Formula & Space group & Method & Result \\
\hline
Sc8GeSe4S3 & R-3m, no. 166 & DFT-r2SCAN & ρλ figure of merit along the worst transport axis 28.8 ×10⁻¹⁶ Ω m² \\
Sr2CaAg6 & P6/mmm & DFT-r2SCAN & Sr-4d N(E_F) per eV per Sr atom 0.45; Ca-3d N(E_F) per eV per Ca atom 0.34; Ag-4d N(E_F) per eV per Ag atom 0.026 \\